Q: What does r2SCAN with spin–orbit coupling give for B19 AuCd (space group Pmma) (r2SCAN structure, axes b < a < c)?
A: The ballistic-limit conductance per cross-sectional area, current crossing the (111) plane is 0.785 ×10¹⁵ S/m².

Task: estimate the CCSD(T)//ωB97X-D3(BJ) result for the gas-phase dissociative ionization e⁻ + C2F2 → CF⁺ + CF + 2 e⁻ (parent molecule: difluoroacetylene).
Answer: thermodynamic threshold (T = 0 K) 13.92 eV